Computed values

compound & symmetry & functional & shear modulus μ [GPa] & tensile modulus [GPa] \\
\hline
Th$_5$Pb$_3$ & P6$_3$/mcm, No. 193 & r2SCAN & 33 & 86 \\